r2SCAN+rVV10 gives C6H12ClCuNO5 in Cc, monoclinic a minimum hydrogen–oxygen bond distance d_min of 0.98 Å, a minimum nitrogen–hydrogen bond distance d_min of 1.02 Å, a minimum hydrogen–carbon bond distance d_min of 1.09 Å, a minimum carbon–oxygen bond distance d_min of 1.24 Å, a minimum nitrogen–carbon bond distance d_min of 1.47 Å and a minimum copper–oxygen bond distance d_min of 1.95 Å.

r2SCAN meta-GGA predicts that Ti3RhN in Pm-3m, cubic has a minimum titanium–nitrogen bond distance d_min of 2.04 Å and a minimum titanium–rhodium bond distance d_min of 2.88 Å.

r2SCAN meta-GGA gives VNiPt14 in P4/mmm a minimum nickel–platinum bond distance d_min of 2.71 Å, a Pt–Pt nearest-neighbor distance of 2.71 Å and a minimum vanadium–platinum bond distance d_min of 2.71 Å.

r2SCAN meta-GGA predicts that YIr3B4 in P63/m has a B–B nearest-neighbor distance of 1.76 Å, a minimum iridium–boron bond distance d_min of 2.18 Å and a minimum yttrium–boron bond distance d_min of 2.63 Å.

r2SCAN+U gives Na2NiF4 in Pbca, orthorhombic a minimum nickel–fluorine bond distance d_min of 1.98 Å and a minimum sodium–fluorine bond distance d_min of 2.21 Å.

r2SCAN meta-GGA gives YFeRuGe2 in I-4m2, tetragonal a minimum iron–germanium bond distance d_min of 2.45 Å, a minimum ruthenium–germanium bond distance d_min of 2.45 Å and a minimum yttrium–germanium bond distance d_min of 3.09 Å.

r2SCAN+rVV10 gives RbAg3Br4 in I-42m, tetragonal a minimum silver–bromine bond distance d_min of 2.68 Å and a minimum rubidium–bromine bond distance d_min of 3.35 Å.

r2SCAN+rVV10 gives Rb2CdU2Te6 in C2/m, monoclinic a minimum uranium–tellurium bond distance d_min of 3.05 Å, a minimum cadmium–tellurium bond distance d_min of 3.07 Å and a minimum rubidium–tellurium bond distance d_min of 3.63 Å.

r2SCAN meta-GGA gives Zr3Fe5P4 in Pm a minimum iron–phosphorus bond distance d_min of 2.21 Å and a minimum zirconium–phosphorus bond distance d_min of 2.63 Å.

r2SCAN meta-GGA gives Zr2Fe3Si in P63/mmc, hexagonal a Fe–Fe nearest-neighbor distance of 2.45 Å, a minimum iron–silicon bond distance d_min of 2.51 Å and a minimum zirconium–iron bond distance d_min of 2.92 Å.

r2SCAN+rVV10 predicts that TaNb2Te4S2 in P3m1, trigonal has a minimum tantalum–sulfur bond distance d_min of 2.53 Å and a minimum niobium–tellurium bond distance d_min of 2.78 Å.

r2SCAN meta-GGA predicts that Nb3MoGa in Imma, orthorhombic has a minimum niobium–gallium bond distance d_min of 2.75 Å, a minimum niobium–molybdenum bond distance d_min of 2.78 Å and a Nb–Nb nearest-neighbor distance of 2.83 Å.